At the vdW-DF3-opt1 level, TlAg3Al2F10 (Pmm2, No. 25) shows an electron band mass of 0.82 m_0.
At the rVV10 level, Cs2BaCd2O4 (C2/m, No. 12) shows an electron band mass of 0.36 m_0.
At the HSEsol level, MgCd2Hg2S5 (Imm2) shows an electron band mass of 0.15 m_0.
According to LDA, ZnSnGeO5 (C2/c) has an electron band mass of 0.26 m_0.
According to rMS-RPBEl, BaAg2SiSe2Te2 (Fmm2, No. 42) has an electron band mass of 0.16 m_0.
At the LDA level, RbY2TlS4 (P-6m2, No. 187) shows an electron band mass of 0.77 m_0.
At the vdW-DF3-opt1 level, Bi2VSbO8 (I-4) (remark: doubtful) shows an electron band mass of 2.99 m_0.
At the PBEsol level, Na2AlScTeSe3 (C2/m, No. 12) shows an electron band mass of 0.38 m_0.